First-principles data

* Sn2ZrSe3S3, free-standing 2D crystal: WC (remark: doubtful: it includes the strain energy of another functional's geometry) energy of mixing from ZrSn2S6 and ZrSn2Se6 as such sheets -5.891 meV/atom